Calculated properties

gaseous Sc(OH)⁻, doublet, anion of: hydroxoscandium by ωB97X-D3(BJ) => zero-point energy correction 0.290 eV
In3Te4 [R-3m], r2SCAN structure by HSE06 + Boltzmann transport with a constant mean free path (remark: the same calculation in r2SCAN missed its lab check; without dispersion, so weakly bound layers or chains may lie too far apart; so anisotropic that a polycrystal's value can lie far from the mean) => 1/(e·abs(mean RH)) at 295 K 0.225 ×10²² cm⁻³, Hall mobility per nm of mean free path at 295 K 6.44 cm²/(V s)